When a Mo atom (in Cl3Mo; bonded to 3 Cl, and to 3 Mo of the surface) of the adsorbed product of the step MoCl4* → MoCl3* + Cl* (earlier: MoCl5 dissociates at its bond to Cl) on bare Mo(110) (coverage 0.89 per nm²) is calculated with PBEsol ΔSCF on r2SCAN+rVV10 geometries (remark: not checked against measurements; the product may have lower forms; less sure for a transition metal in a compound), the Mo 3d5/2 binding energy plus the adsorbate-free surface's work function minus the 3d5/2 binding energy of Mo bonded to 6 C in gaseous molybdenum hexacarbonyl is -2.41 eV.
When the gas-phase dissociative electron attachment e⁻ + In(OSiH3) → In + SiH3O⁻ is calculated with PBE0-D3(BJ)//ωB97X-D3(BJ) (remark: not checked against measurements), the Eth (thermochemical, 0 K) is 1.20 eV.
When dissociative ionization of gaseous TaI₄ into TaI₃ + I⁺ + 2 e⁻ by electron impact is calculated with CCSD(T)//ωB97X-D3(BJ) (remark: not checked against measurements; includes a large, rough spin-orbit shift; a ground state's spin is unsure), the Eth (thermochemical, 0 K) is 13.31 eV.
We ran r²SCAN on P42/nmc-phase Hf₀.₅Zr₀.₅O₂ whose cation sites are 6.25% Sc and whose O sites are 1.56% vacant, the vacancies compensating the dopant (epitaxial constraint: polar phase (001), biaxial strain -2%, orientation of lowest energy for this phase, 1 SQS, Hf₁₅Zr₁₅Sc₂O₆₃) (remark: the same calculation in r2SCAN+rVV10 missed its lab check) and found that its one third of the trace of the static dielectric tensor at fixed strain is 45.4, its strain-clamped static relative permittivity normal to the film, fourfold axis perpendicular to the film normal is 63.5, its lowest eigenvalue of the clamped static dielectric tensor is 18.8, its ε2^S (static, ε1^S ≤ ε2^S ≤ ε3^S, principal values) is 52.7 and its maximum principal value of the clamped static dielectric tensor (constant strain) is 64.7.
When N* on Al/Ir-terminated IrAl(110) is calculated with rev-vdW-DF2, the net Bader charge of the adsorbate is -1.67 e, the Δφ on adsorption at 1.02 nm² per adsorbate is -0.09 eV and the highest-frequency harmonic mode of the adsorbate is 708 cm-1.
We ran r²SCAN on an O atom (of a hydroxyl; neighbours Ga at 1.89 Å (which has 5 O), In at 2.27 Å (6 O), Ga at 2.31 Å (5 O); H at 1.002 Å; 1.0 Å from the defect) at interstitial H (charge +1; as a hydroxyl; nearest metals Ga at 2.5 Å, Ga at 2.6 Å, Ga at 2.7 Å, In at 2.8 Å and Zn at 2.8 Å) in amorphous InGaZnO4 (cooled at 270 K/ps) (remark: such values missed their lab check; a learned potential made the glass) and found that its NQCC C_Q for ¹⁷O is -4.99 MHz and its quadrupolar asymmetry parameter ηQ is 0.71.
When the first intermediate in the aqueous cleavage of the Si-O bond of Si(OH)F2-OSiH3 (a cluster model of SiO2) by water (helped by acetic acid) (3 further explicit waters, etchant at 1 mol/L, associative path; at this point: adduct) is calculated with B3LYP-D4/C-PCM, the Si–O distance to the leaving group is 1.643 Å.
When a metal with a share of the trapped electrons at an O vacancy holding one H (charge -1; with two electrons trapped on metals) in amorphous indium gallium zinc oxide with an atomic ratio of In:Ga:Zn = 1:1:2 is calculated with LAK on r2SCAN geometries (remark: such values missed their lab check, which had only other elements; a learned potential made the glass; most sites may ionize in a larger cell; most sites include a lasting rearrangement of the glass; most sites are probably less stable than at charge +1), the mean magnitude of the ¹¹⁵In quadrupolar coupling constant C_Q over 14 sites where that atom is In is 292 MHz, the unsigned quadrupolar coupling C_Q of the ¹¹⁵In nucleus, lowest value among 14 sites where the species is In is 142 MHz, the max abs(C_Q) for ¹¹⁵In over 14 sites where that atom is In is 472 MHz, the 1σ spread in the magnitude of C_Q(¹¹⁵In) across 14 In sites is 105 MHz, the mean absolute ¹¹⁵In NQCC (C_Q) for the 3 sites with 3 O in the first coordination shell is 355 MHz and the mean absolute ¹¹⁵In NQCC (C_Q) for the 9 sites with 4 O in the first coordination shell is 304 MHz.
When polar orthorhombic (Pca21) Hf0.5Zr0.5O2 with Gd on 6.25% of the cation sites and compensating vacancies on 1.56% of the O sites (clamped to the polar phase's (001) plane at -1% biaxial strain, in its own lowest orientation, one quasi-random Hf15Zr15Gd2O63 cell) is calculated with HSE06 on r2SCAN+rVV10 geometries (remark: not checked against measurements), the ΔE relative to the polar Pca2_1 film is 0.0 meV per formula unit.
When the formation of [AsO₂(C₂H₃O₂)(OH)]⁻ and H₂O from [AsO₂(OH)₂]⁻ and C₂H₄O₂ in aqueous media (ligand, in any protonation state: acetate) is calculated with r2SCAN-D4/SMD//B3LYP-D4 with no outer waters (remark: not checked against measurements, and ωB97M-V/SMD's mean absolute error on binding constants is 8.1 log units), the logarithmic equilibrium constant log K at 25 °C is -3.6.
When interstitial O at the Σ27 35.4° asymmetric GB (1 4̄ 1)/(1̄1 4̄ 5) in fcc Cu (site ranked 48 of 91 by stability with a machine-learned interatomic potential (1 = most stable), 1.23 solute atoms/nm²) is calculated with r²SCAN, the nearest-neighbor O-Cu distance (shortest) is 1.98 Å, the Bader charge on the oxygen solute is -1.10 e and the Voronoi volume of the O solute is 9.5 Å3.
We ran rev-vdW-DF2 on CH₃CHC* on Si-terminated Mo₃Si(110) and found that its net Bader charge of the adsorbate is -1.20 e, its Δφ on adsorption at 1.35 nm² per adsorbate is -0.17 eV and its highest-frequency harmonic mode of the adsorbate is 3008 cm-1.
When SiCl₃OCH(CH₃)₂* decomposition to SiCl₂OCH(CH₃)₂* + Cl* on the Si termination of C49-TiSi₂(021) in the a < c < b cell setting is calculated with harmonic transition-state theory on RPBE//rev-vdW-DF2 (remark: the saddle is mainly another motion than the bond's breaking), the lg(k_rev/s⁻¹) at 300 °C, site-normalised, unit coverages is -0.3 and the log10 of the reaction probability per incident gas molecule at 300 °C is -17.5.
When the reaction Ru(PhEt)(chd)* → Ru(PhEt)* + chd* on Ru(10-15) (PhEt: ethylbenzene, chd: 1,3-cyclohexadiene) is calculated with harmonic transition-state theory on rev-vdW-DF2 (remark: this method missed its lab check on barriers), the lg(k_rev/s⁻¹) at 300 °C, site-normalised, unit coverages is 1.2 and the log10 of the reaction probability per incident gas molecule at 300 °C is 0.0.
We ran LAK with a full core hole on r2SCAN geometries on an O atom (neighbours Ga at 1.87 Å (which has 4 O), Ga at 1.91 Å (4 O), Ga at 1.91 Å (4 O)) in amorphous indium gallium zinc oxide with an atomic ratio of In:Ga:Zn = 1:3:6 (pristine, quenched model 3, 1 eV broadening, energies calibrated against the measured ZnO peak) (remark: such values missed their lab check; a learned potential made the glass) and found that its O K-edge absorption onset at a cross section of 0.25 Mb is 533.16 eV, its centroid energy of the O K-edge absorption spectrum between 528 and 548 eV is 538.73 eV, its O K-edge XAS peak position (1st of 3 peaks) is 534.7 eV, its absorption peak position E_peak at the O K edge (peak 2 of 3) is 537.8 eV and its E_peak (O K-edge absorption, peak 3 of 3) is 546.9 eV.
When an O atom (neighbours Zn at 1.88 Å (which has 3 O), In at 2.06 Å (4 O), In at 2.13 Å (6 O); 2.95 Å from the defect) at an O vacancy (charge +1; the missing O was bonded to 1 In, 1 Ga and 1 Zn; nearest metals Zn at 1.8 Å, In at 1.9 Å, Ga at 2.4 Å, Zn at 3.0 Å and In at 3.3 Å) in amorphous indium gallium zinc oxide with an atomic ratio of In:Ga:Zn = 2:1:2 is calculated with r²SCAN (remark: not checked against measurements; a learned potential made the glass; this form is never the stable one in HSE06), the contact hyperfine parameter for O-17 is -66.0 MHz, the ¹⁷O hyperfine principal value (smallest in magnitude) is -48.0 MHz, the ¹⁷O hyperfine tensor eigenvalue of second-largest magnitude is -48.0 MHz and the ¹⁷O hyperfine principal value (largest in magnitude) is -101 MHz.